Simulation summary

r²SCAN+D3(BJ) run on K3NbSe2Te2(110) slab in Fmm2, film thickness 16.2 Å finished: EA = 3.75 eV
PBEsol run on Co5Pd2Ni in R3m, Al substituting for Co (site 2 of 5), 20% Al finished: unit-cell edge length a = 2.617 angstrom, length of lattice vector c = 48.63 angstrom, average distance from the dopant site to its 12 nearest neighbors = 2.572 angstrom, per-atom volume change ΔV/V0 = 3.263 %
r2SCAN run on Ba3FeSn2O9 in P-3m1 finished: E_f = -2.34 eV/atom
TM run on Zr2RuZn3 in R-3m, neutral zirconium-on-ruthenium antisite (Zr(Ru)), 24-atom supercell finished: density of states within about 0.4 eV of the Fermi energy = 0.847 states/eV per atom
r2SCAN run on Mg3Y3AgCuZn in P-6, neutral silver-on-yttrium antisite (Ag(Y)), 27-atom supercell finished: avg. 1NN radial relaxation around the defect (+ outward, − inward) = -0.087 angstrom, maximum host-atom displacement = 0.178 angstrom
r²SCAN+rVV10 run on ordered InP0.625As0.375 in Cm, lead substituting for indium (Pb(In)) (site 5 of 6), substituted fraction x = 1/16 (remark: doubtful) finished: energy of substitution = 1.52 eV
HSEsol run on silicon(IV) sulfide (SiS2) in P2_1/c finished: hole effective mass (harmonic mean over directions) = 1.392 m0
HISS run on O3-NaTiS2 in R-3m finished: density of states within about 0.4 eV of the Fermi energy = 0.480 states/eV per atom
PBEsol run on Hf2NiZnN in P4/nmm (remark: without LO-TO splitting) finished: maximum zone-center phonon frequency (no LO-TO splitting) = 571 cm-1
r²SCAN+D3(BJ) run on Ca2CdAsSb in Cmc21, Al substituting for Cd, 1 in 6 (remark: doubtful) finished: energy of substitution = 0.63 eV
r2SCAN run on TaNbO5 in P2_1/m, nitrogen substituting for oxygen (N(O)) (next to 3 Nb), doped with 5% nitrogen finished: total spin moment per cell = 1 Bohr magnetons, largest atomic spin magnetic moment = 0.558 Bohr magnetons
HSE06 run on cubic barium silicide(001) slab, film thickness 11.7 Å finished: valence band maximum below the vacuum level = 2.97 eV